Calculated properties

formula  system  method  remark  aluminum 2p3/2 ionisation energy referred to the adsorbate-free surface's vacuum level after calibration against a single measured line [eV]
pristine α-Al2O3(0001)  surface Al atom (bonded to 3 O, and to N of the adsorbate; 0.3 Å above the adsorbate-free surface's top heavy atom; one of 3 alike) beside intact adsorbed Hf(NEtMe)4, coverage 0.73 per nm²  PBEsol ΔSCF on r2SCAN+rVV10 geometries  its lab check passed, but had no case like this; its calibration, in a metal, may not carry over  77.88